{"compound": "entrance-channel complex of the gas-phase Ni(OH)Cl + H2O → Ni(OH)2 + HCl protolysis", "system": "triplet state", "method": "ωB97X-D3(BJ)", "Ni-Cl distance (bond that the reaction breaks) [Å]": 2.12, "Ni-Cl Mayer bond order (bond that the reaction breaks)": 0.99, "H-O distance (bond that the reaction breaks) [Å]": 0.97, "H-O Mayer bond order (bond that the reaction breaks)": 0.97, "Ni-O distance (bond that the reaction forms) [Å]": 2.07, "Ni-O Mayer bond order (bond that the reaction forms)": 0.34}